Calculated properties

In2CaSe4 (space group Fd-3m) / r²SCAN+D3(BJ)-ATM / enthalpy of formation: -1.07 eV atom⁻¹
Pd2NiTi (space group P4/mmm) / r2SCAN meta-GGA / enthalpy of formation: -0.55 eV atom⁻¹
SnTl2ZnSb4 (space group I-42m) / MACE-MPA-0 (machine-learned potential) / enthalpy of formation: 0.05 eV atom⁻¹
Ti2VSi2Ge (space group Cmmm) / PET-MAD-S 1.6 (machine-learned potential) / enthalpy of formation: -0.41 eV atom⁻¹
KHBr2 (space group I4/mcm) / r2SCAN meta-GGA / enthalpy of formation: -1.24 eV atom⁻¹
SnW2S5Te (space group Cm) / r²SCAN+rVV10 / enthalpy of formation: -0.52 eV atom⁻¹
AlNaS2 (space group P-3m1) / HSE06 hybrid DFT (remark: doubtful: it includes the strain energy of another functional's geometry) / enthalpy of formation: -1.29 eV atom⁻¹
Ti2Ga3B (space group Imm2) / GGA-PBEsol / enthalpy of formation: -0.23 eV atom⁻¹
Ti2HfSSe5 (space group P3m1) / r2SCAN meta-GGA (remark: doubtful: it includes the strain energy of another functional's geometry) / enthalpy of formation: -1.42 eV atom⁻¹
Ba2HfPtO6 (space group Fm-3m) / WC (remark: doubtful: it includes the strain energy of another functional's geometry) / enthalpy of formation: -2.54 eV atom⁻¹
CdSbO2I (space group P2_1/m) / AM05 / enthalpy of formation: -1.15 eV atom⁻¹
Ga2SnTe (space group I-42d) / HSE06 hybrid DFT / enthalpy of formation: -0.20 eV atom⁻¹